DFT results

compound	case	method	remark	result
Zr(NEtMe)4 adsorbed on bare anatase TiO2(101)	coverage 0.52 per nm², intact	r²SCAN+rVV10	partly dissociated, with a bond stretched by over 18%	shortest bond length between an Zr atom of the adsorbate and an O atom of the surface 2.08 Å; shortest bond length between an N atom of the adsorbate and an Ti atom of the surface 2.10 Å; largest adsorption-induced change in Zr-N bond length 0.438 Å; largest adsorption-induced change in C-N bond length 0.051 Å; largest adsorption-induced change in C-H bond length -0.018 Å
ZrCl4 adsorbed on Si0.5Ge0.5(100), with OH on each dimer's Si and H on its Ge, on alternate sides of the row	coverage 0.82 per nm², intact	r²SCAN+rVV10	one random arrangement of the alloy	shortest bond length between an Zr atom of the adsorbate and an O atom of the surface 2.29 Å; d_min(H···Cl) for O-H···Cl hydrogen bonds donated by the surface 2.31 Å; largest adsorption-induced change in Zr-Cl bond length 0.055 Å
Zr(NMe2)4 adsorbed on hydroxylated wurtzite ZnO(10-10), with 3.0 terminal OH, 3.0 bridging OH and 3.0 H2O per nm²	coverage 0.75 per nm², intact	r²SCAN+rVV10	the gap nearly closes, so it's sensitive to the cell and method; at best metastable, as a reacted form is lower in r2SCAN+rVV10; a bond of the surface opens	shortest bond length between an Zr atom of the adsorbate and an O atom of the surface 2.30 Å; d_min(H···N) for O-H···N hydrogen bonds donated by the surface 1.85 Å; largest adsorption-induced change in Zr-N bond length 0.085 Å; largest adsorption-induced change in C-N bond length 0.014 Å; largest adsorption-induced change in C-H bond length 0.011 Å